Calculated properties

According to PET-MAD-S 1.6 (machine-learned potential), FrRb₂Ag₃Sb₂ (space group R-3m, rhombohedral) has a lowest optical phonon at the zone centre (negative if imaginary) of 31.81 cm⁻¹.
At the PET-OMat-S (machine-learned potential) level, Y₅ScSb₆ (space group C2/m, monoclinic) shows a lowest optical phonon at the zone centre (negative if imaginary) of 67.37 cm⁻¹.
According to PET-OMat-S (machine-learned potential), NiRhPdGa (space group F-43m, cubic) has a lowest optical phonon at the zone centre (negative if imaginary) of 147.0 cm⁻¹.
At the SevenNet-0 (machine-learned potential) level, V₄Co₄Zn₃Cu (space group I4mm, tetragonal) shows a lowest optical phonon at the zone centre (negative if imaginary) of 66.42 cm⁻¹.
According to PBEsol, V₂MoZrN₄ (space group P-6m2, hexagonal) has a lowest optical phonon at the zone centre (negative if imaginary) of 133.3 cm⁻¹.
At the PET-OMat-S (machine-learned potential) level, Tm₃PbB (space group Pm-3m, cubic) shows a lowest optical phonon at the zone centre (negative if imaginary) of 70.27 cm⁻¹.
According to PET-OMAD-S (machine-learned potential), ordered Sn₃.₅Si₂.₅C (space group R3m, rhombohedral) has a lowest optical phonon at the zone centre (negative if imaginary) of 21.11 cm⁻¹.
According to PET-OMat-S+D3(BJ) (machine-learned potential), Pb₄H₆Cl₁₀Si₄ (space group P-1, triclinic) has a lowest optical phonon at the zone centre (negative if imaginary) of 20.95 cm⁻¹.
At the PET-OMat-S (machine-learned potential) level, W₃Nb (space group Cmcm, orthorhombic) shows a lowest optical phonon at the zone centre (negative if imaginary) of 139.3 cm⁻¹.
At the PBEsol level, ULa₂O₆ (space group P-3m1, trigonal) shows a lowest optical phonon at the zone centre (negative if imaginary) of 76.82 cm⁻¹, a mean electronic relative permittivity of 6.479, a long-wavelength refractive index (mean over directions) of 2.546 and a birefringence (extraordinary less ordinary index) of -0.324.
According to SevenNet-0 (machine-learned potential), Sr₃Zn₂Sn₂ (space group Immm, orthorhombic) has a lowest optical phonon at the zone centre (negative if imaginary) of 34.19 cm⁻¹.
At the EAM (force field) level, CuAg (space group P2₁/m, monoclinic) (remark: doubtful) shows a lowest optical phonon at the zone centre (negative if imaginary) of 78.31 cm⁻¹.